DFT results

polar orthorhombic (Pca21) ZrO2 with Si on 6.25% of the cation sites, (001) film at -2% biaxial strain, one quasi-random Zr30Si2O64 cell, single domain, axis 1 the long one and 3 along the polarization as counted from fluorite / PBEsol (remark: not checked against measurements) / second-order elastic constant C11: 364 GPa / second-order elastic constant C22: 372 GPa / second-order elastic constant C33: 400 GPa / second-order elastic constant C23: 147 GPa / second-order elastic constant C13: 121 GPa / second-order elastic constant C12: 164 GPa
low-density amorphous structure of InGaZnO4 at 4.75 grams per cubic centimetre, O atom (neighbours Zn at 1.92 Å (which has 4 O), In at 2.04 Å (4 O), In at 2.11 Å (5 O); 3.0 Å from the defect) at an O vacancy (charge 0; the missing O was bonded to 2 In and 1 Ga; nearest metals Ga at 1.6 Å, In at 1.8 Å, In at 2.4 Å, Ga at 3.4 Å and In at 3.6 Å) / HSE06 ΔSCF on r2SCAN geometries (remark: not checked against measurements; a learned potential made the glass) / ΔEB(O 1s) with respect to the pristine-film O average: -0.08 eV
clean GaAs(110), reaction Hf(NMe2)4 → Hf(NMe2)3* + NMe2* (dissociative adsorption), in-plane supercell area 1.35 nm² / r2SCAN+rVV10 (remark: the saddle may be that of another motion) / transition-state interatomic distance of the Hf–As bond made in the reaction: 2.75 Å / transition-state interatomic distance of the N–Ga bond made in the reaction: 1.89 Å / TS bond length of the Hf–N bond that is cleaved: 3.47 Å / lower bound on the magnitude of the imaginary frequency at the transition state: 31 cm^-1
FeB-type TiSi in Pnma / PBEsol + Boltzmann transport (remark: the same calculation in r2SCAN missed its lab check) / a-axis phonon-limited resistivity at 295 K: 19.4 uOhm cm / phonon-limited electrical resistivity along b at 295 K: 19.6 uOhm cm / c-axis phonon-limited resistivity at 295 K: 18.7 uOhm cm / average electrical resistivity over crystal directions at 295 K, phonon scattering only: 19.2 uOhm cm
vapor-phase conversion of Zn(C2H5)2 to Zn(CH3CH(CH3)O)(C2H5) by protonolysis with CH3CH(CH3)OH (byproduct C2H6) / ωB97X-D3(BJ) / molar activation entropy from infinitely separated reactants along the singlet reaction path at 1 bar and 298 K: -183.7 J/(mol K) / ZPE contribution to ΔH‡ relative to the separated reactants on the singlet surface: -8.0 kJ/mol
W(CH3C(CH2)(CH3)N) adsorbate on the W(110) slab / optB88-vdW//rev-vdW-DF2 (remark: the same calculation in rev-vdW-DF2 missed its lab check) / formation energy ΔEf with respect to solid tungsten and gaseous CH4, NH3 and H2: 2.43 eV
gas-phase reaction Co(iPr-amd)2 → CoH(iPr-amd) + CH3CH(CH3)NC(CH3)NC(CH3)CH3, iPr-amd: N,N'-diisopropylacetamidinate / transition-state theory on r2SCAN-D4//PBE0-D3(BJ) with Lindemann falloff (remark: the same calculation in ωB97M-V missed its lab check on main-group rates; the saddle lies below the separated products) / log10 of the rate constant in s⁻¹ at 300 °C in 100 Pa of N2: -0.9
intermediate in the aqueous cleavage of the Ge-Si bond of Ge(SiH3)F2-SiH3 (a cluster model of SiGe) by water, 3 further explicit waters, in pure water, direct path with no adduct; at this point: with the bond broken and a new group on the center / B3LYP-D4/C-PCM / Ge–Si_LG distance (LG: leaving group): 4.094 Å / interatomic distance between Ge and O in the new bond: 1.772 Å / ∠(new bond, bond to LG): 47 deg
gaseous Cu(O2CH)2⁺, cation of: bis(formato)copper / ωB97M-V//ωB97X-D3(BJ) / ground-state multiplicity: 1
cubic BN, O on the N site (O(N)), charge state -1 / r2SCAN (remark: such values missed their lab check) / N 1s ΔBE (initial state, defective minus perfect crystal, 3-atom average at 2.4 Å from the defect center): -0.26 eV / initial-state N 1s core-level binding energy shift relative to the pristine crystal, averaged over 2 atoms at 2.5 Å from the defect center (lower value of 2 inequivalent site types at that distance): -0.32 eV / N 1s BE(defective) − BE(pristine), initial state only, 4-atom mean for the higher-valued of 2 kinds of site at 2.5 Å from the defect centre: -0.22 eV / initial-state N 1s core-level binding energy shift relative to the pristine crystal for an atom 2.7 Å from the defect center: -1.02 eV / initial-state N 1s core-level binding energy shift relative to the pristine crystal for an atom 2.8 Å from the defect center: -0.66 eV / N 1s ΔBE (initial state, defective minus perfect crystal, 2-atom average at 4.6 Å from the defect center): -0.82 eV
gas-phase reaction Ag(iPr-fmd) → Ag + iPr-fmd, iPr-fmd: N,N'-diisopropylformamidinato / ωB97M(2)//PBE0-D3(BJ) (remark: not checked against measurements) / BDE_298: 212.4 kJ/mol
metathesis reaction In(CH3)3 + Si2H6 → InH(CH3)2 + CH3SiH2SiH3 in the gas phase / CCSD(T)//ωB97X-D3(BJ) (remark: not checked against measurements) / ΔrH(298 K): -13.3 kJ/mol
CaAuAl in Pnma, r2SCAN-optimized geometry with lattice parameters b < a < c / PBEsol / mean Fermi velocity vF: 6.19 ×10⁵ m/s
amorphous In-Ga-Zn oxide (In:Ga:Zn = 10:1:1), Zn atom (bonded to 5 O; 2.16 Å from the defect) at an O vacancy (charge +2; the missing O was bonded to 2 In and 1 Zn; nearest metals In at 2.1 Å, Zn at 2.2 Å, In at 2.6 Å, In at 3.3 Å and In at 3.4 Å) / HSE06 on r2SCAN geometries (remark: such values missed their lab check; a learned potential made the glass) / ⁶⁷Zn NMR quadrupolar coupling parameter C_Q: 20.2 MHz
Ge in Fd-3m, interstitial K at the coherent twin boundary on (111), charge +1 / r2SCAN (VASP) / Bader charge of K at the lowest-energy site in the fault: 0.6 e / minimum K–Ge separation for the most stable site within the fault: 2.808 Å / Bader charge of K far from the fault: 0.6 e / shortest K–Ge bond length far from the fault: 2.696 Å
dissociation of adsorbed AlH2Cl into AlHCl* and H* on Al-terminated RuAl(100) / RPBE//rev-vdW-DF2 / Ea from the adsorbed reactant: 0.97 eV / ETS relative to the gas-phase reactant: -0.97 eV
amorphous silicon nitride with 20 at.% incorporated H (SiN:H, simulated as Si44N62H26), reaction Si-H + H2O → Si-OH + H2 of one molecule with one Si-H bond, r(Si–H) = 1.49 Å, one bond selected for low ETS, attacked Si CN = 1 (H) + 3 (N), leaving H CN = 1 (Si) / PBE0-D3(BJ) on r2SCAN+rVV10 geometries (remark: the same calculation in r2SCAN+rVV10 missed its lab check on reaction energies; the glass is a bond-switching model) / reaction energy (relative to the gas-phase molecule and pristine glass, by-product in the gas phase, negative if exothermic): -1.24 eV
amorphous SiO2 with 4.1 OH per nm², reaction O-H* + HfCp(OMe)3 → O-Hf(C5H5)(OMe)2* + MeOH (HfCp(OMe)3 = (cyclopentadienyl)trimethoxohafnium) at a full inhibitor layer of (dimethylamino)trimethylsilane (bound by SiMe3(NMe2) + H* → SiC3H9* + C2H7N; 2.8 per nm²), less one molecule per cell,, 1.45 nm² cell, gas at 10 Pa / transition-state theory on optB88-vdW//r2SCAN+rVV10 (remark: not checked against measurements; one patch of a glass that a learned potential made; the slab has a lower form; with estimated vibrations) / Arrhenius activation energy Ea with the adsorbed state as initial state, T = 250 °C: 0.07 eV / log10 of the forward rate constant from the adsorbed state (s⁻¹) at 250 °C: 8.6 / common logarithm of the rate coefficient for the reverse process (per second) at 250 °C: 8.2 / Ea for desorption of the gaseous product (Arrhenius, 250 °C): 0.53 eV / common logarithm of k_des in s⁻¹ for the volatile product at 250 °C: 11.8 / log10 of the reaction probability at 250 °C: -1.4
CH3-functionalized silicon (111) with a single Si-CH3 bond at each outermost atom, etch step (*Si)3Si(CH3) + H2O(g) + H2O(g) → (*Si)2Si(CH3)(OH) + *SiH + H2O(g) (H2O breaking the Si-Si back bond, with a second H2O as the proton's relay), A_cell = 1.15 nm² / r2SCAN+rVV10 / d(Si–O) of the new bond in the product: 1.67 Å / d(Si–H) of the new bond in the product: 1.50 Å
SiClF* dissociation into SiCl* and F* on the Si-terminated C49-TiSi2(021) surface (a < c < b) / r2SCAN+rVV10//rev-vdW-DF2 (remark: not checked against measurements) / energy change of the surface reaction, each species adsorbed on its own: -0.17 eV
(0001)-oriented β-Si3N4 with surface concentrations of 6.0 × 10¹⁴ NH2/cm² and 6.0 × 10¹⁴ NH/cm², surface N atom (bonded to 2 H and Si, and to In of the adsorbate; donating an H bond to N; level with the adsorbate-free surface's top heavy atom) beside the adsorbed product of the step N-H* + InMe3 → N-InMe2* + CH4, 0.67 nm⁻² coverage / r2SCAN ΔSCF on r2SCAN+rVV10 geometries (remark: its lab check passed, but had no case like this; the product may have lower forms) / BE(N 1s) relative to E_vac of the surface prior to adsorption (single-line experimental calibration): 402.52 eV / N 1s chemical shift referenced to the substrate's own N 1s line: 2.10 eV / ΔBE_initial(N 1s) vs. substrate peak: 1.43 eV / final-state (screening) contribution to the N 1s binding energy shift from the substrate line: 0.67 eV
Si on Al's site in a stack of amorphous Al2O3 between W(110) electrodes with 6.2 more O per nm², 3.1 Å from the electrode's outer plane at interface 1, in the amorphous Al2O3, at a site bonded to 4 O, 8.8×10¹³ per cm² / PBEsol (remark: one site in one model; only its sign was checked against measurements) / Δφbn (positive if EWF rises): -0.18 eV
amorphous Ga2O3, O atom (neighbours Ga at 1.82 Å (which has 4 O), Ga at 1.98 Å (5 O), Ga at 2.00 Å (5 O)), defect-free, quenched sample 4, 1 eV broadening, energy scale calibrated to ZnO's measured peak / r2SCAN with half a core hole (remark: not checked against measurements; a learned potential made the glass) / oxygen K-edge photoabsorption cross section at peak 1 of 3: 0.91 Mb / σ_peak (O K-edge, 2nd of 3 peaks): 0.88 Mb / peak absorption cross section σ_peak at the oxygen K edge (3rd peak out of 3): 1.32 Mb
cyclic CH2CH2CH2CH2CH2 adsorbed on Si-terminated NiSi2(111) / RPBE//rev-vdW-DF2 (remark: the same calculation in rev-vdW-DF2 missed its lab check) / Ead (negative = bound): 0.21 eV / formation energy referenced to gas-phase CH4 and H2: 4.32 eV